Simulation summary

Compound & Space group & System & Functional & Remark & Result \\
\hline
P2* on Al-terminated θ-CuAl$_2$(001) & - & - & rev-vdW-DF2 & the surface itself rearranges; some starts fell apart, so it may be short-lived & net QTAIM charge on the adsorbate -2.30 e; work function change upon adsorption at one adsorbate per 1.46 nm² 0.45 eV; wavenumber of the stiffest harmonic adsorbate mode 390 1/cm \\
gaseous GeBr3 & - & name: tribromogermyl radical & ωB97M-V//ωB97X-D3(BJ) & - & Br 4p character of the excess-electron orbital in the relaxed anion 56 %; Ge 4s character of the excess-electron orbital in the relaxed anion 23 %; Ge 4p character of the excess-electron orbital in the relaxed anion 20 %; RMS radius of the excess-electron orbital in the relaxed anion 2.3 angstrom \\
amorphous Ga-Zn oxide (Ga:Zn = 5:1) & - & Ga atom (neighbours O at 1.86, 1.87, 1.91 and 1.91 Å; nearest metal Ga at 2.84 Å; 1.83 Å from the defect) at an O vacancy (charge +1; the missing O was bonded to 3 Ga; nearest metals Ga at 1.7 Å, Ga at 1.8 Å, Ga at 2.3 Å, Ga at 3.4 Å and Ga at 3.4 Å) & LAK on r2SCAN geometries & not checked against measurements; a learned potential made the glass; the isotropic part lacks core polarization; this form is never the stable one in HSE06 & A$_{iso}$(⁶⁹Ga) 312 MHz; ⁶⁹Ga hyperfine tensor principal component with the smallest absolute value 280 MHz; ⁶⁹Ga hyperfine principal value (intermediate in magnitude) 284 MHz; ⁶⁹Ga hyperfine principal value (largest in magnitude) 371 MHz \\
the aqueous conversion of [Sn(C2H6O7P2)(OH)2(H2O)2] (octahedral, singlet, ligand bound by 2 phosphoryl O, protonated at alcohol O and phosphoryl O ×2) to [Sn(C2H7O7P2)(OH)3(H2O)2] (octahedral, singlet, ligand bound by 1 phosphoryl O, protonated at alcohol O and phosphoryl O ×3) & - & balanced by liquid water; ligand, in any protonation state: 1-hydroxyethane-1,1-diphosphonate & ωB97M-V/SMD//B3LYP-D4 with no outer waters & not checked against measurements & standard Gibbs energy change at 25 °C 29.3 kJ/mol \\
interstitial H$_2$ molecule in a-InGaZnO of composition In:Ga:Zn = 3:2:1 & - & average over sites adjacent to voids & r2SCAN & a learned potential made the glass; not checked against measurements & lowest single-hop barrier for H$_2$ dissociation into a metal-bound H and a hydroxyl in charge state 0 0.56 eV; barrier height of the easiest single hop of H$_2$ to a new site, charge state 0 1.10 eV \\
InGaZnO$_4$ (amorphous, low density, 4.75 g/cm³) & - & nearest metal to an H on metal at an O vacancy holding one H (charge +1) & r2SCAN ΔSCF & not checked against measurements; a learned potential made the glass; without the cell's charged background, about 0.2 eV higher per unit of positive charge & avg. ΔBE(Zn 2p) (4 Zn sites, vs. mean Zn BE of the defect-free film) 0.30 eV; Zn 2p BE shift vs. the defect-free film's Zn mean (lowest of 4 Zn sites) -0.02 eV; XPS binding-energy shift of Zn 2p from the zinc average in the defect-free film (highest value among 4 sites where the probed atom is Zn) 0.60 eV \\
dissociation step *Ti(NH$_2$)F$_2$ → *TiF$_2$ + *NH$_2$ on the (100) facet of TiN terminated by both N and Ti & - & - & harmonic transition-state theory on optB88-vdW//rev-vdW-DF2 & the same calculation in rev-vdW-DF2 missed its lab check on barriers & log10 k$_f$(200 °C) in s⁻¹ -0.4; log10 k$_f$(300 °C) in s⁻¹ 1.9; log10 k$_f$(400 °C) in s⁻¹ 3.6; base-10 logarithm of the per-site reverse rate constant in s⁻¹ at 300 °C and unit coverages 9.8 \\
wurtzite AlN:Sc with 50% cation substitution and Sc columns running along the c axis & - & variable-cell relaxation to zero stress, Al$_{24}$Sc$_{24}$N$_{48}$ supercell & PBEsol & - & lattice constant a 3.409 angstrom; unit-cell edge c 4.692 angstrom \\
gaseous MoO(OiPr)4 & - & - & PBE0-D3(BJ) & - & electric dipole moment 3.33 D; energy of the highest occupied molecular orbital -7.74 eV; theoretical H-L gap 5.18 eV; E$_{ZPE}$ 1041.2 kJ/mol; S°(298 K) 686 J/(mol K); harmonic wavenumber of the most intense infrared absorption 1010 1/cm \\
bare NiSi(010), in the setting Pnma, whose b is the shortest axis & - & Cl atom (bonded to Al) of intact adsorbed AlCl3, coverage 0.89 per nm² & RPBE ΔSCF on r2SCAN+rVV10 geometries & its lab check passed, but had no case like this; the thin slab distorts; the surface is metastable, as it has a lower form; a charge-transfer final state, so the main line may lie higher & Cl 2p3/2 core-electron binding energy (CEBE) from E$_F$ on a scale anchored to one measured line 198.95 eV \\
clean Cu(111) vs. amorphous SiO$_2$ with 4.1 OH/nm² & - & initial uptake of methoxo(methyl)bis(methylcyclopentadienyl)hafnium after the inhibitor aniline (100 Pa; a full layer wherever it stays), gas-phase precursor at a pressure of 10 Pa & transition-state theory on r2SCAN+rVV10 (no better than guessing on published processes) & this method missed its lab check on sticking probabilities; first steps on ideal surfaces, not a film's selectivity; one patch of a glass that a learned potential made; the limits are for a further step that takes 1 s or no time; the reference surface relaxed to a lower form; the slab has a lower form; this approach missed its lab check on selectivity; uptake on Cu(111) may be too low & lower bound on the base-10 logarithm of the uptake rate on Cu(111) relative to SiO$_2$ at 350 °C -4.3; maximum log10 ratio of uptake rates, Cu(111) over SiO$_2$, at 350 °C (upper bound) 0.0 \\
decomposition of adsorbed C$_2$H$_2$ to adsorbed CHC and adsorbed H on silicon-terminated TiSi(210) (indexed with b < c < a) & - & - & rev-vdW-DF2 & not checked against measurements & reaction energy relative to isolated adsorbed species, without coadsorbate interactions 0.61 eV \\
tetragonal PbTiO3 & P4mm & Mg on Pb's site & r2SCAN with HSE06 band edges & - & only stable charge state 0.00 e \\
Ge(100)-(2×1), with one Cl on each dimer atom & - & etch step H(g) → H (on its neighbour Ge), with the surface's Ge-Ge parted (the first reaction of H• near the Ge-Ge back bond of (*Ge)2(*GeCl)GeCl), 1.28 nm² cell & RPBE//r2SCAN+rVV10 & not checked against measurements & E$_{ads}$ before reaction (negative = bound) 0.08 eV; ΔE$_{rxn}$ (separated reactants → product) -0.92 eV \\
Ru & P63/mmc & (0 1 -1 12) surface, unreconstructed, vicinal to (0001) & r2SCAN+rVV10 on rescaled PBEsol geometries & not checked against measurements & surface energy per unit area 3.40 J/m2 \\
gas-phase reaction CoCl2(C2H4) → CoCl2 + C2H4 & - & - & ωB97M(2)//PBE0-D3(BJ) & this method missed its lab check & bond dissociation energy at 298 K (as an enthalpy) 51.8 kJ/mol \\
gas-phase reaction MoO2(tBu-amd)2 + H2 → MoO2H(tBu-amd) + HtBu-amd & - & tBu-amd: N,N'-di-tert-butylacetamidinato & transition-state theory on ωB97M(2)//PBE0-D3(BJ) & not checked against measurements & log10(k′/s⁻¹), with k′ the pseudo-first-order rate constant at 100 Pa co-reactant and 200 °C -13.3; log10(k′/s⁻¹), with k′ the pseudo-first-order rate constant at 100 Pa co-reactant and 300 °C -10.4; log10(k′/s⁻¹), with k′ the pseudo-first-order rate constant at 100 Pa co-reactant and 400 °C -8.4 \\
gas-phase reaction Ge(OtBu)4 → Ge(OtBu)3 + OtBu & - & - & PBE0-D3(BJ) & not checked against measurements & bond dissociation energy at 298 K (as an enthalpy) 370.8 kJ/mol; entropy of reaction at 298 K and 1 bar 222 J/(mol K) \\
LaRu3Si2 & P6/mmm & r2SCAN structure & r2SCAN + spin-orbit coupling & - & average Fermi velocity 4.15 ×10⁵ m/s \\
4H-silicon carbide & - & (As$_{Si}$–O$_{C}$) defect complex, 4H polytype, charge +1, on the C site with 4 Si at 1.88 to 1.90 Å and the Si site with 4 C at 1.88 to 1.89 Å, atom: As with 3 C at 1.95 to 1.97 Å, part of the defect & PBEsol ΔSCF on r2SCAN geometries & such values missed their lab check & As 3d XPS chemical shift vs. As on the Si site (q = +1) -1.49 eV \\
one NH3 molecule on free-standing graphene with a six-atom hole (one ring) whose 6 rim atoms are replaced by N & - & at the transition state for passing through & r2SCAN+rVV10 & - & guest-induced pore widening (mean lateral shift of the nearest atoms away from the guest) 0.02 angstrom; maximum atomic displacement in the sheet 0.03 angstrom; sheet distortion energy ΔE$_{dist}$ 0.02 eV; net spin magnetisation 0.00 μB \\
thiophene adsorbed on bare CoSi2(111), ending in a Si-Co-Si trilayer & - & coverage 0.91 per nm², intact & r2SCAN+rVV10 & not checked against measurements & adsorption energy (negative if bound) -1.46 eV \\
SiBr$_2$/t-MoSi$_2$(112) (Si-terminated) & - & - & detailed balance with unit sticking on optB88-vdW//rev-vdW-DF2 & the same calculation in rev-vdW-DF2 missed its lab check on binding energies & log10 of the desorption rate constant in s⁻¹ at 200 °C -5.2; log10 of the desorption rate constant in s⁻¹ at 300 °C -1.3; log10 of the desorption rate constant in s⁻¹ at 400 °C 1.4 \\
amorphous multicomponent oxide with In, Ga and Zn cations in a mole ratio of 2:1:2 & - & O atom (bonded to 3 In and 1 Zn; 2.65 Å from the defect) at an O vacancy holding two H (charge +2; as one H on metal and a hydroxyl; the missing O was bonded to 3 In and 1 Ga; nearest metals Ga at 1.8 Å, In at 2.3 Å, In at 2.5 Å, In at 2.5 Å and Ga at 3.6 Å) & HSE06 on r2SCAN geometries & such values missed their lab check; a learned potential made the glass & ¹⁷O C_Q -1.58 MHz \\
Ge (Fd-3m) with In on 3.12% of the Ge sites (1.4×10²¹ cm⁻³) & - & periodic array of neutral dopants, at the undoped r2SCAN lattice, no spin-orbit coupling, conduction band edge taken at L & r2SCAN & not checked against measurements & host-core-aligned shift of the valence band maximum (VBM) with doping 0.213 eV; VBM spectral weight 92 %; In character of the VBM 5.7 %; CBM energy of the doped crystal relative to the pristine CBM, after alignment at the host cores 0.115 eV; unfolded spectral weight of the conduction band minimum 91 %; CBM weight on In 1.6 % \\
amorphous Ga$_2$O$_3$ & - & Ga atom (with a share of the trapped electrons; neighbours O at 1.83, 1.89 and 1.97 Å; nearest metal Ga at 2.45 Å; 1.73 Å from the defect) at an O vacancy (charge 0; the missing O was bonded to 3 Ga; nearest metals Ga at 1.3 Å, Ga at 1.7 Å, Ga at 3.0 Å, Ga at 3.2 Å and Ga at 3.3 Å) & r2SCAN & not checked against measurements; a learned potential made the glass; includes a lasting rearrangement of the glass; with the core hole its sign may differ & initial-state gallium 1s core-electron binding energy minus its mean value in the film without defects 0.15 eV; initial-state Ga 1s core-level binding energy shift relative to the same atom in the defect-free structure -0.01 eV \\
*SiHF → *SiH + *F on NbSi$_2$(10$\bar{1}$2) (Si-terminated) & - & - & optB88-vdW//rev-vdW-DF2 & not checked against measurements; the surface itself rearranges & reaction energy relative to isolated adsorbed species, without coadsorbate interactions -0.02 eV \\
dehydrated amorphous SiO$_2$ with 1.4 free OH groups per nm² and strained, exposed Si atoms & - & reaction PH2(tBu) → C4H10P* + H* (by P-H scission, with the H going to the surface's O, opening one of the surface's Si-O bonds; PH2(tBu) = (tert-butyl)phosphine), slab cell with a surface area of 1.45 nm² & HSE06-D3(BJ)//r2SCAN+rVV10 & r2SCAN+rVV10 missed its lab check on barriers; one patch of a glass that a learned potential made; the slab has a lower form & E$_a$ from the adsorbed state 0.98 eV; E$_{TS}$ relative to the separated reactants -0.39 eV \\
gas-phase reaction WCl5(NCO) → WCl5 + NCO & - & - & PBE0-D3(BJ) & not checked against measurements; spin-orbit coupling is treated only roughly & bond dissociation energy at 298 K (as an enthalpy) 254.8 kJ/mol; entropy of reaction at 298 K and 1 bar 178 J/(mol K) \\
clean copper (111) surface & - & reaction [C6H6N]* + SiH2I2 → I* + [C6H6N]SiH2I at a full inhibitor layer of aniline (bound by aniline → C6H6N* + ½ H2; 5.4 per nm²), less one molecule per cell,, slab cell with a surface area of 1.48 nm² & rev-vdW-DF2//r2SCAN+rVV10 & not checked against measurements & ΔE$_r$ for forming the adsorbed products from the non-interacting reactants -2.09 eV; overall reaction energy, separated reactants to separated products -1.55 eV \\
interstitial O$_2$ molecule in a-InGaZnO of composition In:Ga:Zn = 1:3:2 & - & site next to a void, relaxing at q = 0 to triplet O$_2$ with no O–metal bonds & DD-PBE0 & a learned potential made the glass; not checked against measurements, and a related check on crystals missed; one site in one model & (2−/0) thermodynamic transition level below the conduction band edge 0.83 eV; (−/0) thermodynamic transition level below the conduction band edge 0.74 eV; (2−/−) thermodynamic transition level below the conduction band edge 0.91 eV \\
gas-phase reaction OsO → Os + O & - & - & a collision-limit estimate on r2SCAN-D4//PBE0-D3(BJ) & not checked against measurements; spin-orbit coupling is treated only roughly; a ground state's spin is unsure & upper bound on log10(k∞/s⁻¹) at 200 °C -44.5; upper bound on log10(k∞/s⁻¹) at 300 °C -34.0; upper bound on log10(k∞/s⁻¹) at 400 °C -26.6 \\